Relaxed structures from a DFT study of interstitial Ta in Ge4SeS3 (P-1)

They can include metastable forms and reference structures, such as a clean host or a free molecule. Learned potentials proposed many of the starting structures, and made any amorphous part.

A periodic cell (Ge72S54Se18Ta, charge +2, atomic moments summing to 0.6 μB), relaxed in r2SCAN+rVV10:
145
Lattice="6.8548 8.5378 -10.6638 6.9353 8.5062 10.6651 10.3842 -8.4173 -10.6642" pbc="T T T"
Ge 14.493 1.214 -17.363
Ge 18.702 4.911 -14.681
Ge 14.245 -0.921 -14.649
Ge 16.381 1.847 -14.645
Ge 13.065 4.757 -14.629
Se 13.218 2.234 -14.398
Se 18.932 2.347 -14.384
S 21.107 5.17 -14.4
S 16.624 -0.54 -14.322
S 15.443 5.129 -14.34
S 13.775 -0.578 -12.286
S 16.098 2.293 -12.276
S 18.35 5.107 -12.314
S 11.451 -3.393 -12.228
S 10.381 2.232 -12.193
S 12.682 5.056 -12.236
Ge 11.38 -0.957 -11.969
Ge 15.941 4.718 -11.985
Ge 12.589 7.458 -11.952
Ge 13.726 1.833 -11.913
Ge 10.28 4.671 -11.943
Ge 18.318 7.52 -11.913
Ge 12.627 -4.359 -9.549
Ge 9.303 -1.66 -9.454
Ge 10.521 -7.342 -9.367
Ge 11.64 1.213 -9.389
Ge 8.14 3.992 -9.431
Ge 19.678 4.043 -9.384
Ge 13.895 4.06 -9.419
Ge 15.113 -1.687 -9.337
Ge 17.427 1.181 -9.33
Ge 10.465 6.792 -9.329
Ge 22.016 6.841 -9.337
Ge 16.209 6.866 -9.348
S 12.69 -1.983 -9.157
S 10.317 -4.907 -9.142
S 9.257 0.757 -9.086
S 11.518 3.648 -9.102
S 17.309 3.61 -9.091
S 8.083 6.418 -9.062
S 13.82 6.476 -9.074
S 19.62 6.456 -9.076
S 10.334 9.331 -9.116
S 16.082 9.289 -9.079
S 15.059 0.744 -9.043
S 21.939 9.253 -9.05
Se 13.065 9.427 -7.162
S 7.455 -4.925 -7.047
Se 9.79 -2.061 -6.959
S 6.392 0.697 -7.013
S 12.143 0.799 -7.028
S 5.207 6.311 -6.995
S 10.94 6.435 -6.984
S 16.741 6.429 -7.01
Se 18.941 9.306 -6.958
S 12.79 -4.538 -6.932
Se 8.618 3.587 -6.949
Se 20.158 3.646 -6.92
Se 14.377 3.663 -6.93
Ge 9.837 -4.59 -6.759
Ge 12.295 -1.617 -6.771
Se 7.414 9.181 -6.81
Ge 6.546 -1.71 -6.746
Ge 8.761 1.065 -6.719
Ge 14.512 1.132 -6.688
Ge 5.354 3.912 -6.737
Ge 11.124 3.993 -6.727
Ge 16.889 4.028 -6.726
Ge 7.568 6.669 -6.689
Ge 19.102 6.788 -6.714
Ge 13.274 6.883 -6.728
Ge 15.579 9.736 -6.728
Ge 9.675 9.606 -5.719
Ge 12.115 12.492 -5.561
Ge 8.471 -1.011 -3.983
Ge 14.231 -0.874 -4.006
Ge 5.074 1.843 -3.988
Ge 10.853 1.916 -3.999
Ge 16.607 1.934 -3.976
Ge 7.247 4.667 -3.963
Ge 13.065 4.671 -3.95
Ge 15.444 7.571 -3.959
Ge 14.329 13.203 -4.014
Ge 18.815 4.687 -3.937
Ge 9.783 7.516 -3.922
Ge 17.65 10.348 -3.908
Se 9.795 5.021 -3.766
Ge 12.024 10.279 -3.813
Se 5.238 -0.668 -3.746
Se 10.984 -0.606 -3.749
S 7.428 2.255 -3.693
S 13.21 2.267 -3.675
Se 4.007 4.973 -3.732
Se 15.567 5.046 -3.74
S 17.807 7.941 -3.659
Se 14.486 10.667 -3.677
S 18.975 2.29 -3.649
S 12.112 7.867 -3.62
S 16.79 13.55 -3.612
S 13.703 13.541 -1.666
S 2.281 -0.654 -1.573
S 8.085 -0.595 -1.608
S 13.837 -0.61 -1.615
S 4.544 2.186 -1.594
S 10.335 2.232 -1.627
S 16.102 2.235 -1.608
S 12.651 5.028 -1.562
S 6.858 5.057 -1.589
S 9.172 7.886 -1.637
S 14.976 7.869 -1.57
S 11.511 10.724 -1.536
Ge 7.969 1.819 -1.363
Ge 2.139 1.754 -1.303
Ge 13.732 1.819 -1.308
Ge 6.745 7.475 -1.311
Ge 11.371 13.154 -1.306
Ge 13.686 15.965 -1.261
Ge 4.484 4.625 -1.248
Ge 10.277 4.638 -1.244
Ge 16.013 4.657 -1.247
Ge 12.611 7.437 -1.215
Ge 9.154 10.251 -1.169
Ge 14.96 10.287 -1.156
Ge 5.779 1.199 0.747
Ge 11.593 1.175 1.234
Ge 8.25 3.966 1.334
Ge 13.898 3.977 1.268
Ge 10.484 6.802 1.27
Ge 12.823 9.619 1.301
S 5.725 3.579 1.472
S 13.858 6.407 1.541
S 11.49 3.594 1.596
S 8.1 6.362 1.578
S 10.423 9.222 1.58
S 12.699 12.042 1.561
Ta 4.115 2.642 2.975
S 8.645 3.589 3.685
S 7.558 9.175 3.671
Se 5.214 6.315 3.847
Se 10.963 6.432 3.751
Ge 11.057 3.908 3.977
Ge 7.699 6.762 3.966
Ge 9.918 9.54 3.953
Ge 9.671 7.389 6.728
Se 6.362 7.818 6.925

A periodic cell (Ge32S24Se8Ta, charge +1, atomic moments summing to 1.3 μB), relaxed in r2SCAN+rVV10:
65
Lattice="2.3529 -11.3034 -0.0003 -11.5463 -0.0593 -0.0006 -3.515 2.8268 -10.6645" pbc="T T T"
Ge -12.706 -7.438 -9.887
Ge -4.702 -4.487 -9.491
Ge -6.849 -7.445 -9.395
Ge -10.358 -4.625 -9.387
Ge -8.047 -1.768 -9.409
Ge -2.267 -1.79 -9.367
Ge -11.498 0.997 -9.354
S -12.831 -5.073 -9.29
Ge -5.699 1.101 -9.337
S -3.447 -7.715 -9.193
S -9.224 -7.881 -9.076
S -7.04 -5.019 -9.12
S -10.432 -2.212 -9.117
S -4.682 -2.077 -9.137
S -13.881 0.576 -9.051
S -8.096 0.65 -9.068
Ta -2.846 -5.881 -7.559
Se -0.726 -7.64 -7.158
S -9.921 -4.988 -7.032
S -10.956 0.583 -7.011
S -5.252 0.757 -6.996
Se -6.438 -7.875 -6.854
Se -7.536 -2.176 -6.918
S -4.533 -4.589 -6.844
Se -1.727 -2.129 -6.826
Ge -9.766 -7.367 -6.721
Ge -7.496 -4.704 -6.726
Ge -10.783 -1.811 -6.729
Ge -5.03 -1.702 -6.739
Ge -8.606 0.919 -6.686
Ge -2.903 1.132 -6.706
Ge -4.197 -7.488 -5.829
Ge -1.616 -4.407 -5.645
Ge -9.877 -9.599 -4.061
Ge -4.095 -9.548 -3.982
Ge -7.786 -6.813 -3.956
Ge -11.024 -3.913 -4.048
Ge -8.788 -1.272 -3.984
Ge -3.087 -1.023 -4.001
Ge -5.563 -3.718 -3.94
Ge -1.846 -6.727 -3.827
Se -12.112 -0.81 -3.782
S -7.516 -9.226 -3.708
S -1.745 -9.137 -3.681
Se -10.907 -6.444 -3.724
Se -5.256 -6.298 -3.741
S -3.056 -3.46 -3.713
Se -6.289 -0.778 -3.748
S -8.456 -3.642 -3.638
S 1.168 -9.19 -1.664
S -0.066 -3.54 -1.679
S -4.604 -9.164 -1.635
S -8.026 -6.425 -1.568
S -9.221 -0.766 -1.625
S -3.454 -0.674 -1.603
S -2.338 -6.3 -1.504
S -5.738 -3.534 -1.543
Ge -6.996 -9.643 -1.374
Ge -1.212 -9.579 -1.303
Ge -8.153 -3.966 -1.276
Ge -2.438 -3.853 -1.33
Ge -11.601 -1.202 -1.318
Ge -10.39 -6.837 -1.185
Ge -4.705 -6.782 -1.203
Ge -5.822 -1.109 -1.223

A periodic cell (Ge32S24Se8Ta, charge +1), relaxed in r2SCAN+rVV10:
65
Lattice="2.3529 -11.3034 -0.0003 -11.5463 -0.0593 -0.0006 -3.515 2.8268 -10.6645" pbc="T T T"
Ge -6.941 -7.378 -9.861
Ge -10.548 -4.447 -9.514
Ge -4.509 -4.572 -9.377
Ge -2.274 -1.738 -9.389
Ge -1.044 -7.433 -9.33
Ge -8.067 -1.792 -9.348
Ge -11.475 1.049 -9.291
Ge -5.723 1.032 -9.332
S -9.273 -7.7 -9.15
S -6.999 -4.978 -9.243
S -10.518 -2.052 -9.165
S -3.443 -7.847 -9.074
S -12.838 -5.043 -9.127
S -4.662 -2.174 -9.105
S -13.855 0.617 -9.051
S -8.121 0.626 -9.042
Ta -8.71 -5.803 -7.74
Se -6.526 -7.644 -7.17
S -4.126 -4.97 -7.026
S -5.184 0.636 -6.997
S -11.031 0.745 -6.958
S -10.371 -4.549 -6.923
Se -1.79 -2.135 -6.895
Se -0.524 -7.785 -6.833
Se -7.551 -2.182 -6.828
Ge -3.996 -7.358 -6.745
Ge -1.715 -4.67 -6.713
Ge -5.059 -1.769 -6.714
Ge -10.832 -1.723 -6.743
Ge -2.815 1.018 -6.66
Ge -8.671 1.122 -6.706
Ge -9.59 -7.392 -5.724
Ge -7.47 -4.584 -5.637
Ge -9.893 -9.603 -4.025
Ge -4.1 -9.576 -4.028
Ge -1.996 -6.811 -4.017
Ge -5.256 -3.934 -4.049
Ge -2.992 -1.227 -3.983
Ge -8.878 -1.034 -3.99
Ge -7.589 -6.876 -3.878
Ge -11.347 -3.748 -3.944
Se -11.022 -6.316 -3.77
S -8.858 -3.501 -3.756
Se -6.344 -0.787 -3.787
S -1.74 -9.21 -3.709
Se -5.11 -6.461 -3.734
Se -12.034 -0.859 -3.706
S -7.492 -9.25 -3.636
S -2.779 -3.621 -3.637
S -5.839 -3.574 -1.69
S -4.604 -9.225 -1.613
S 1.178 -9.133 -1.635
S -8.126 -6.351 -1.609
S -2.252 -6.414 -1.599
S 0.009 -3.538 -1.551
S -9.217 -0.747 -1.572
S -3.446 -0.74 -1.619
Ge -1.197 -9.614 -1.369
Ge -8.214 -3.907 -1.381
Ge -6.993 -9.651 -1.273
Ge 1.042 -6.758 -1.262
Ge -2.396 -3.975 -1.27
Ge -5.825 -1.169 -1.324
Ge -4.612 -6.807 -1.198
Ge -11.598 -1.169 -1.198

A periodic cell (Ge32S24Se8Ta, charge +5), relaxed in HSE06:
65
Lattice="2.3529 -11.3034 -0.0003 -11.5463 -0.0593 -0.0006 -3.515 2.8268 -10.6645" pbc="T T T"
Ge -1.462 -7.7 -10.317
Ge -10.075 -4.066 -10.324
Ge -6.762 -7.385 -9.438
Ge -7.842 -1.737 -9.366
Ge -2.334 -1.699 -9.364
Ge -11.45 0.858 -9.376
Ge -4.585 -4.535 -9.315
S -10.253 -2.07 -9.257
Ge -5.623 0.889 -9.311
S -3.451 -7.998 -9.237
S -12.823 -4.98 -9.184
Ta -10.887 -6.411 -9.134
S -6.948 -4.993 -9.094
S -13.85 0.636 -9.106
S -7.992 0.62 -9.07
S -9.134 -7.985 -9.047
S -4.673 -2.141 -9.019
S -9.915 -5.182 -7.207
Se -0.54 -7.594 -7.119
Se -6.282 -7.834 -6.979
S -4.072 -5.001 -7.013
S -10.864 0.522 -7.041
S -5.107 0.669 -6.958
Se -7.536 -2.198 -6.88
Se -1.756 -2.041 -6.936
Ge -3.765 -7.397 -6.781
Ge -7.492 -4.754 -6.774
Ge -10.747 -1.889 -6.789
Ge -2.73 1.096 -6.76
Ge -1.733 -4.553 -6.703
Ge -8.499 0.939 -6.74
Ge -4.997 -1.749 -6.634
Ge -9.979 -7.169 -5.861
Ge -4.026 -9.59 -4.087
Ge -8.726 -1.218 -4.123
Ge -5.318 -3.824 -4.002
Ge -3.112 -1.058 -3.998
Ge -1.951 -6.744 -3.922
Ge -11.074 -3.844 -3.905
Ge -9.813 -9.537 -3.784
Ge -7.637 -6.83 -3.795
Se -5.156 -6.419 -3.713
S -2.942 -3.462 -3.711
Se -6.263 -0.787 -3.739
Se -12.09 -0.729 -3.714
S -1.704 -9.128 -3.613
S -8.679 -3.598 -3.629
Se -11.002 -6.357 -3.543
S -7.467 -9.195 -3.345
S -4.524 -9.226 -1.58
S -5.729 -3.554 -1.63
S -9.164 -0.759 -1.604
S -3.435 -0.703 -1.624
S -2.4 -6.273 -1.52
S -0.059 -3.406 -1.504
S 1.118 -9.2 -1.418
Ge -4.613 -6.87 -1.384
S -8.041 -6.29 -1.405
Ge -11.472 -1.173 -1.395
Ge -1.339 -9.642 -1.254
Ge -8.114 -3.772 -1.279
Ge -2.562 -3.766 -1.328
Ge -6.764 -9.765 -1.19
Ge -5.771 -1.163 -1.226
Ge 1.209 -6.805 -0.634

A periodic cell (Ge32S24Se8Ta, charge +4, net moment 1 μB), relaxed in HSE06:
65
Lattice="2.3529 -11.3034 -0.0003 -11.5463 -0.0593 -0.0006 -3.515 2.8268 -10.6645" pbc="T T T"
Ge -1.468 -7.639 -10.298
Ge -10.084 -4.109 -10.299
Ge -6.766 -7.429 -9.478
Ge -7.845 -1.75 -9.375
Ge -4.617 -4.552 -9.306
S -10.25 -2.093 -9.255
Ge -2.328 -1.69 -9.345
Ge -11.435 0.887 -9.336
Ge -5.623 0.905 -9.319
S -3.462 -7.983 -9.239
Ta -10.865 -6.427 -9.176
S -12.899 -4.986 -9.185
S -6.981 -5.024 -9.111
S -13.844 0.639 -9.097
S -7.993 0.608 -9.07
S -9.087 -8.003 -9.046
S -4.673 -2.139 -9.016
S -9.948 -5.164 -7.219
Se -0.529 -7.622 -7.137
Se -6.289 -7.851 -6.999
S -4.121 -4.999 -7.005
S -10.855 0.495 -7.012
S -5.112 0.677 -6.967
Se -7.535 -2.208 -6.89
Se -1.75 -2.069 -6.934
Ge -3.787 -7.397 -6.786
Ge -7.526 -4.775 -6.796
Ge -1.756 -4.599 -6.766
Ge -10.738 -1.92 -6.79
Ge -2.726 1.103 -6.752
Ge -8.494 0.93 -6.733
Ge -5.001 -1.743 -6.639
Ge -9.978 -7.162 -5.89
Ge -4.015 -9.576 -4.093
Ge -8.734 -1.216 -4.099
Ge -5.317 -3.819 -3.989
Ge -3.104 -1.05 -3.989
Ge -1.94 -6.734 -3.95
Ge -11.067 -3.844 -3.919
Ge -9.798 -9.532 -3.779
Ge -7.648 -6.823 -3.778
Se -5.165 -6.41 -3.705
S -2.942 -3.454 -3.696
Se -6.266 -0.777 -3.735
Se -12.085 -0.725 -3.71
S -1.693 -9.123 -3.641
Se -10.999 -6.353 -3.579
S -8.673 -3.595 -3.618
S -7.45 -9.19 -3.346
S -4.492 -9.225 -1.603
S -5.728 -3.543 -1.618
S -9.166 -0.763 -1.609
S -3.436 -0.685 -1.617
S -2.381 -6.268 -1.538
S -0.06 -3.405 -1.516
S 1.131 -9.176 -1.425
Ge -4.602 -6.861 -1.37
S -8.04 -6.288 -1.382
Ge -11.489 -1.162 -1.374
Ge -1.325 -9.61 -1.264
Ge -8.112 -3.772 -1.254
Ge -2.545 -3.771 -1.323
Ge -6.728 -9.765 -1.188
Ge -5.767 -1.149 -1.219
Ge 1.224 -6.768 -0.539

A periodic cell (Ge32S24Se8Ta, charge +3, net moment 2 μB), relaxed in HSE06:
65
Lattice="2.3529 -11.3034 -0.0003 -11.5463 -0.0593 -0.0006 -3.515 2.8268 -10.6645" pbc="T T T"
Ge -1.49 -7.593 -10.344
Ge -10.175 -4.124 -10.34
Ge -6.803 -7.472 -9.401
Ge -7.881 -1.77 -9.395
Ge -11.419 0.956 -9.358
S -3.473 -7.972 -9.254
Ta -10.916 -6.44 -9.293
Ge -4.626 -4.562 -9.295
S -10.287 -2.1 -9.281
Ge -2.326 -1.664 -9.337
Ge -5.634 0.916 -9.345
S -12.887 -4.909 -9.159
S -6.979 -5.048 -9.108
S -8.001 0.596 -9.086
S -13.845 0.666 -9.122
S -4.683 -2.139 -9.02
S -9.065 -8.007 -8.826
Se -0.554 -7.608 -7.182
S -9.94 -5.156 -7.247
S -4.108 -5.002 -7.004
S -10.842 0.473 -7.031
S -5.129 0.684 -6.992
Se -6.228 -7.861 -6.945
Se -7.56 -2.211 -6.906
Se -1.775 -2.025 -6.924
Ge -3.73 -7.401 -6.788
Ge -7.566 -4.791 -6.8
Ge -1.746 -4.556 -6.781
Ge -10.744 -1.936 -6.818
Ge -2.742 1.141 -6.787
Ge -5.027 -1.735 -6.655
Ge -8.487 0.91 -6.739
Ge -9.94 -7.192 -6.026
Ge -4.039 -9.572 -4.09
Ge -8.765 -1.237 -4.109
Ge -1.924 -6.74 -3.978
Ge -11.085 -3.884 -3.954
Ge -5.34 -3.836 -3.992
Ge -3.124 -1.059 -3.982
Ge -9.829 -9.533 -3.793
Ge -7.664 -6.852 -3.803
S -1.711 -9.135 -3.652
Se -5.179 -6.421 -3.71
S -2.965 -3.463 -3.689
Se -6.295 -0.779 -3.747
Se -12.109 -0.732 -3.71
Se -10.995 -6.377 -3.629
S -8.692 -3.612 -3.643
S -7.478 -9.214 -3.333
S -4.503 -9.244 -1.628
S -2.389 -6.284 -1.559
S -5.761 -3.547 -1.626
S -9.174 -0.802 -1.636
S -3.47 -0.684 -1.615
S -0.074 -3.419 -1.535
S 1.066 -9.155 -1.438
Ge -4.623 -6.872 -1.367
S -8.091 -6.268 -1.417
Ge -11.504 -1.172 -1.372
Ge -1.376 -9.604 -1.266
Ge -8.152 -3.771 -1.266
Ge -2.544 -3.8 -1.321
Ge -6.742 -9.803 -1.175
Ge -5.801 -1.155 -1.225
Ge 1.169 -6.766 -0.489

A periodic cell (Ge32S24Se8Ta, charge +2, net moment 1 μB), relaxed in HSE06:
65
Lattice="2.3529 -11.3034 -0.0003 -11.5463 -0.0593 -0.0006 -3.515 2.8268 -10.6645" pbc="T T T"
Ge -1.495 -7.537 -10.32
Ge -10.257 -4.203 -10.298
Ge -6.822 -7.472 -9.434
Ge -7.931 -1.797 -9.415
Ge -5.649 0.929 -9.366
Ge -11.423 0.953 -9.362
Ta -10.917 -6.448 -9.291
Ge -4.65 -4.586 -9.297
S -10.33 -2.141 -9.26
Ge -2.341 -1.681 -9.321
S -3.489 -7.956 -9.249
S -7.019 -5.052 -9.125
S -12.964 -4.924 -9.14
S -8.018 0.581 -9.102
S -13.847 0.653 -9.127
S -4.701 -2.146 -9.024
S -9.075 -8.005 -8.844
Se -0.551 -7.611 -7.186
S -9.967 -5.154 -7.249
Se -6.258 -7.876 -6.971
S -4.167 -4.998 -6.988
S -10.853 0.466 -7.035
S -5.139 0.687 -7.013
Se -7.576 -2.22 -6.919
Se -1.795 -2.042 -6.912
Ge -3.775 -7.398 -6.771
Ge -7.588 -4.8 -6.816
Ge -1.797 -4.586 -6.784
Ge -10.76 -1.946 -6.814
Ge -8.496 0.898 -6.752
Ge -2.752 1.143 -6.795
Ge -5.047 -1.733 -6.662
Ge -9.931 -7.195 -6.022
Ge -4.031 -9.535 -4.064
Ge -8.767 -1.225 -4.083
Ge -1.88 -6.722 -3.985
Ge -11.057 -3.88 -3.967
Ge -5.325 -3.864 -3.987
Ge -3.119 -1.056 -3.971
Ge -9.798 -9.522 -3.78
Ge -7.629 -6.846 -3.798
Se -6.295 -0.762 -3.761
S -1.688 -9.128 -3.672
Se -10.938 -6.379 -3.67
Se -5.145 -6.428 -3.72
S -2.953 -3.458 -3.677
Se -12.102 -0.723 -3.703
S -8.673 -3.604 -3.641
S -7.445 -9.204 -3.327
S -4.469 -9.242 -1.632
S -2.225 -6.289 -1.609
S -5.762 -3.542 -1.618
S -9.155 -0.787 -1.625
S -3.479 -0.664 -1.614
S -0.036 -3.414 -1.55
S 1.073 -9.14 -1.442
S -8.1 -6.28 -1.402
Ge -11.489 -1.153 -1.354
Ge -1.375 -9.572 -1.282
Ge -4.563 -6.814 -1.299
Ge -2.47 -3.857 -1.325
Ge -8.142 -3.785 -1.255
Ge -5.809 -1.142 -1.243
Ge -6.711 -9.768 -1.147
Ge 1.157 -6.737 -0.458

A periodic cell (Ge32S24Se8Ta, charge +1), relaxed in HSE06 with forces of up to 0.22 eV/Å left:
65
Lattice="2.3529 -11.3034 -0.0003 -11.5463 -0.0593 -0.0006 -3.515 2.8268 -10.6645" pbc="T T T"
Ge -1.176 -7.342 -9.847
Ge -4.797 -4.398 -9.506
Ge -10.285 -4.598 -9.377
Ge -8.058 -1.757 -9.383
Ge -6.829 -7.452 -9.311
Ge -2.307 -1.756 -9.33
Ge -11.505 1.007 -9.328
Ge -5.708 1.078 -9.289
S -12.773 -5.003 -9.248
S -4.756 -2.016 -9.159
S -9.222 -7.875 -9.061
S -3.504 -7.67 -9.146
S -7.075 -5 -9.124
S -10.44 -2.203 -9.096
S -13.901 0.601 -9.034
S -8.087 0.654 -9.046
Ta -2.939 -5.768 -7.756
Se -0.776 -7.597 -7.166
S -9.895 -4.991 -7.034
S -10.959 0.61 -7.005
S -5.261 0.768 -6.963
S -4.59 -4.523 -6.944
Se -7.569 -2.163 -6.899
Se -6.304 -7.812 -6.822
Se -1.788 -2.159 -6.817
Ge -9.785 -7.374 -6.747
Ge -7.49 -4.698 -6.715
Ge -10.841 -1.791 -6.713
Ge -5.065 -1.692 -6.743
Ge -8.595 0.989 -6.664
Ge -2.909 1.161 -6.71
Ge -3.812 -7.358 -5.736
Ge -1.696 -4.561 -5.638
Ge -9.869 -9.603 -4.02
Ge -4.12 -9.585 -4.017
Ge -7.759 -6.848 -4.015
Ge -11.011 -3.952 -4.043
Ge -8.755 -1.268 -3.981
Ge -3.1 -1.016 -3.992
Ge -1.806 -6.858 -3.86
Ge -5.568 -3.718 -3.949
Se -5.239 -6.286 -3.779
S -3.088 -3.479 -3.759
Se -12.111 -0.816 -3.789
S -7.512 -9.242 -3.703
Se -10.884 -6.483 -3.732
Se -6.252 -0.837 -3.707
S -1.727 -9.224 -3.626
S -8.541 -3.656 -3.626
S -0.063 -3.554 -1.692
S -4.591 -9.171 -1.636
S 1.177 -9.204 -1.613
S -8.018 -6.445 -1.608
S -2.346 -6.321 -1.604
S -5.756 -3.578 -1.561
S -9.215 -0.768 -1.629
S -3.438 -0.715 -1.585
Ge -6.961 -9.645 -1.376
Ge -2.437 -3.878 -1.391
Ge -1.21 -9.624 -1.274
Ge -4.721 -6.797 -1.277
Ge -8.155 -4.01 -1.272
Ge -11.588 -1.213 -1.339
Ge -10.373 -6.848 -1.211
Ge -5.812 -1.154 -1.209

A periodic cell (Ge32S24Se8Ta, net moment 1 μB), relaxed in HSE06:
65
Lattice="2.3529 -11.3034 -0.0003 -11.5463 -0.0593 -0.0006 -3.515 2.8268 -10.6645" pbc="T T T"
Ge -8.493 -1.972 -10.376
Ge -5.648 1.643 -10.421
Ge -2.33 -1.678 -9.46
Ge -1.096 -7.352 -9.364
Ge -4.628 -4.622 -9.407
Ge -6.729 -7.674 -9.317
Ge -10.316 -4.675 -9.329
S -3.485 -7.664 -9.183
Ta -6.557 -0.544 -9.237
Ge -11.426 0.888 -9.235
S -9.146 -7.997 -9.064
S -12.689 -5.037 -9.052
S -6.953 -5.033 -9.141
S -10.479 -2.286 -9.137
S -13.945 0.636 -9.102
S -4.702 -2.152 -9.012
S -8.481 0.962 -8.948
S -5.404 0.57 -7.205
Se -7.583 -1.959 -7.15
S -9.747 -5.055 -7.006
S -4.013 -5.029 -7.033
Se -0.629 -7.781 -6.895
Ge -7.377 -4.57 -6.85
Se -1.794 -2.128 -6.943
S -11.146 0.6 -6.862
Se -6.441 -7.67 -6.799
Ge -2.999 0.964 -6.812
Ge -9.609 -7.471 -6.713
Ge -3.906 -7.426 -6.725
Ge -1.663 -4.644 -6.719
Ge -10.832 -1.784 -6.691
Ge -8.735 1.035 -6.612
Ge -5.233 -1.655 -6.418
Ge -4.05 -9.632 -3.997
Ge -8.736 -1.228 -3.975
Ge -9.779 -9.596 -3.92
Ge -7.622 -6.894 -3.875
Ge -1.931 -6.73 -3.893
Ge -11.107 -3.898 -3.892
Se -6.166 -0.896 -3.864
Ge -5.314 -3.933 -3.762
Ge -3 -1.094 -3.816
S -1.685 -9.12 -3.667
Se -10.983 -6.41 -3.666
S -8.725 -3.64 -3.653
S -7.407 -9.285 -3.572
Se -12.06 -0.799 -3.561
Se -5.146 -6.423 -3.547
S -2.953 -3.481 -3.316
S -4.323 -9.674 -1.636
S 1.218 -9.166 -1.58
S -8.72 -0.943 -1.621
S -8.071 -6.432 -1.543
S -2.35 -6.311 -1.451
S -5.96 -3.507 -1.476
S -0.033 -3.449 -1.465
S -3.566 -0.501 -1.533
Ge -6.706 -9.87 -1.254
Ge -1.186 -9.394 -1.315
Ge -8.318 -4.025 -1.278
Ge -6.278 -0.786 -1.251
Ge -10.412 -6.842 -1.194
Ge -2.259 -4.013 -1.137
Ge -4.734 -6.975 -1.03
Ge -11.47 -1.003 -1.032

A periodic cell (Ge32S24Se8Ta, charge -1, net moment 2 μB), relaxed in HSE06:
65
Lattice="2.3529 -11.3034 -0.0003 -11.5463 -0.0593 -0.0006 -3.515 2.8268 -10.6645" pbc="T T T"
Ge -5.694 1.611 -10.458
Ge -8.488 -1.894 -10.432
Ge -1.095 -7.361 -9.371
Ge -4.615 -4.598 -9.419
Ge -2.322 -1.692 -9.422
Ge -6.69 -7.739 -9.303
Ge -10.306 -4.673 -9.343
Ta -6.562 -0.554 -9.287
S -3.477 -7.684 -9.196
S -10.464 -2.287 -9.154
Ge -11.389 0.861 -9.22
S -9.119 -8.024 -9.062
S -12.682 -5.041 -9.059
S -6.934 -5.022 -9.142
S -13.93 0.623 -9.08
S -4.658 -2.18 -8.932
S -8.498 0.969 -8.89
S -5.364 0.537 -7.184
Se -7.548 -1.961 -7.133
S -9.737 -5.054 -7.021
S -3.986 -5.048 -7.035
Se -0.614 -7.787 -6.904
Ge -7.361 -4.545 -6.864
Se -1.749 -2.145 -6.918
Se -6.423 -7.658 -6.78
S -11.118 0.585 -6.842
Ge -3 0.947 -6.797
Ge -9.596 -7.467 -6.725
Ge -3.883 -7.44 -6.743
Ge -1.641 -4.662 -6.72
Ge -10.78 -1.799 -6.712
Ge -8.699 1.046 -6.574
Ge -5.169 -1.698 -6.411
Ge -4.071 -9.62 -3.997
Ge -8.747 -1.209 -3.974
Ge -9.795 -9.595 -3.918
Ge -7.628 -6.898 -3.866
Ge -1.944 -6.724 -3.896
Ge -11.127 -3.885 -3.898
Se -6.187 -0.879 -3.854
Ge -5.338 -3.917 -3.783
Ge -3.034 -1.102 -3.836
S -1.701 -9.11 -3.676
Se -10.995 -6.401 -3.673
S -8.747 -3.631 -3.673
Se -12.09 -0.796 -3.556
S -7.425 -9.288 -3.549
Se -5.159 -6.408 -3.534
S -2.984 -3.479 -3.3
S -4.345 -9.66 -1.632
S 1.197 -9.154 -1.582
S -8.727 -0.945 -1.612
S -3.587 -0.47 -1.568
S -8.089 -6.424 -1.543
S -2.341 -6.324 -1.467
S -6.024 -3.478 -1.512
S -0.035 -3.448 -1.485
Ge -1.216 -9.379 -1.319
Ge -8.364 -4.008 -1.297
Ge -6.297 -0.765 -1.257
Ge -6.718 -9.881 -1.234
Ge -10.431 -6.833 -1.196
Ge -2.268 -4.021 -1.104
Ge -4.735 -6.932 -1.021
Ge -11.512 -1.011 -1.044

A periodic cell (Ge32S24Se8Ta, charge -2, net moment 1 μB), relaxed in HSE06 with forces of up to 0.15 eV/Å left:
65
Lattice="2.3529 -11.3034 -0.0003 -11.5463 -0.0593 -0.0006 -3.515 2.8268 -10.6645" pbc="T T T"
Ge -5.691 1.596 -10.46
Ge -8.433 -1.856 -10.425
Ge -1.097 -7.312 -9.367
Ge -4.621 -4.544 -9.413
Ge -2.329 -1.666 -9.418
Ge -6.609 -7.835 -9.291
Ge -10.33 -4.569 -9.333
Ta -6.581 -0.519 -9.298
S -3.462 -7.642 -9.165
Ge -11.352 0.847 -9.194
S -9.056 -8.034 -9.064
S -6.924 -4.965 -9.144
S -10.519 -2.214 -9.084
S -13.932 0.642 -9.074
S -12.69 -4.994 -9.033
S -4.685 -2.126 -8.963
S -8.547 1.001 -8.865
S -5.355 0.575 -7.192
Se -7.568 -1.898 -7.137
S -9.724 -5.028 -7.034
S -3.986 -4.997 -7.006
Se -0.571 -7.758 -6.907
Ge -7.359 -4.482 -6.88
Se -1.805 -2.107 -6.879
Se -6.392 -7.624 -6.761
S -11.136 0.605 -6.807
Ge -2.986 0.97 -6.799
Ge -9.554 -7.442 -6.742
Ge -3.856 -7.386 -6.73
Ge -1.653 -4.617 -6.688
Ge -10.831 -1.799 -6.684
Ge -8.716 1.069 -6.536
Ge -5.172 -1.666 -6.448
Ge -4.038 -9.609 -4.009
Ge -8.722 -1.19 -3.966
Ge -9.792 -9.566 -3.886
Ge -1.917 -6.692 -3.876
Ge -11.093 -3.856 -3.881
Ge -3.011 -1.102 -3.852
Ge -7.589 -6.864 -3.844
Ge -5.3 -3.928 -3.781
Se -6.159 -0.867 -3.849
S -1.677 -9.085 -3.668
Se -10.959 -6.38 -3.683
S -8.713 -3.608 -3.667
S -7.421 -9.257 -3.523
Se -5.121 -6.415 -3.492
Se -12.068 -0.77 -3.537
S -2.957 -3.464 -3.263
S -4.319 -9.644 -1.645
S 1.205 -9.113 -1.557
S -8.693 -0.927 -1.603
S -3.561 -0.457 -1.591
S -8.079 -6.387 -1.525
S -2.282 -6.311 -1.46
S -5.984 -3.467 -1.516
S 0 -3.44 -1.482
Ge -1.214 -9.362 -1.301
Ge -8.338 -3.971 -1.278
Ge -6.264 -0.742 -1.256
Ge -6.687 -9.867 -1.213
Ge -10.435 -6.782 -1.199
Ge -2.281 -3.991 -1.032
Ge -11.493 -1.027 -1.021
Ge -4.69 -6.929 -0.936
